Computed values

gallium sulfide GaS, isolated sheet / GGA-PBEsol / electron affinity χ 3.76 eV
PtPdSe2S2, isolated sheet, +1.5% uniaxial strain along a shortest lattice vector, other dimensions held / HSE06@PBE (remark: doubtful) / electron affinity χ 4.34 eV